At the rigid-ion Morse (force field) level, ZnSc2O4 [Fd-3m] shows a shear modulus (Hill average) of 75.79 GPa, a Young's modulus (Hill average) of 197.6 GPa, an elastic constant C11 of 251.8 GPa, an elastic constant C12 of 125.4 GPa, an elastic constant C44 of 85.57 GPa and a Poisson's ratio (Hill average) of 0.303.
At the r2SCAN+D3(BJ) level, Al3As2Sb [Imm2, no. 44] ((001) in-plane biaxial strain of -1%) shows a calculated smallest direct gap of 1.296 eV.
At the BLYP level, AlB2-type vanadium diboride [P6/mmm, no. 191] ((0001) in-plane biaxial strain of -2%) (remark: without LO-TO splitting) shows a highest zone-center phonon frequency of 956 cm⁻¹.
At the GGA-PBEsol level, HfZrTi2O8 [P422, no. 89] (-4.5% strain along [110], no Poisson relaxation) shows a mean electron effective mass of 3.07 electron masses.
At the GGA-PBE level, NiCd2Al [Pm] shows a density of states within about 0.2 eV of the Fermi level of 0.417 states/eV per atom.
At the GGA-PBE level, HfFeGe [P-62m, no. 189] ((10-10) in-plane biaxial strain of -3%) shows a density of states within about 0.2 eV of the Fermi level of 0.559 states/eV per atom.
According to GGA-PBE, Ba2BiTaO6 [Pmm2, no. 25] has a mean electron effective mass of 1.15 electron masses.
In experiments on TiO2 (P42/mnm), the formation enthalpy is -218 kcal/mol (rutile, 298 K). At the GGA-PBE level, rutile TiO2 [P42/mnm] shows a formation energy of -3.0 eV per atom.
At the GGA-PBE level, Ba2SbI [P4/mmm] (+0.8% biaxial strain in the (001) plane) shows a strain normal to the (001) plane of -0.123 %.
At the r²SCAN level, Ge2Si [P3m1, no. 156] (uniaxial strain ε = +1% along [11-20]) shows a calculated smallest direct gap of 0.299 eV.
According to rigid-ion Morse (force field), Sn3GeO8 [Pmmm, no. 47] (shear strain of +0.75% between the [001] and [010] directions) has an energy relative to the unstrained cell of 0.138 meV/atom and a shear stress of 0.514 GPa.
According to PET-OMat-S (machine-learned potential), HfWCN [P3m1, no. 156] has an elastic constant C44 of 149.9 GPa, a Poisson's ratio (Hill average) of 0.234, a longitudinal speed of sound in a polycrystal of 6.251 km/s, a transverse speed of sound in a polycrystal of 3.684 km/s and an elastic Debye temperature of 541.6 K.
According to MACE-MPA-0 (machine-learned potential), In2GaAlSb4 [P-4m2, no. 115] has a volume of 33 Å³ per atom.
At the vdW-DF-C09 level, Li2SbVO6 [R-3, no. 148] shows a mean electron effective mass of 1.02 electron masses.
According to SevenNet-l3i5 (machine-learned potential), MnFePd3Ni3 [P-4m2] has a volume of 13 Å³ per atom.
According to r²SCAN, MoWO6 [P4/mmm] (+1.5% biaxial strain in the (001) plane, other dimensions held) has a lowest optical phonon at the zone centre (negative if imaginary) of -445.4 cm⁻¹.